First-principles data

Pb2SnF6 (Cm) was studied in r2SCAN meta-GGA, where its theoretical band-gap energy equals 3.8 eV.
Within r2SCAN meta-GGA, NaInF4 (I4_1/amd) is found to have a net magnetic moment μ of 0.0 μB per atom.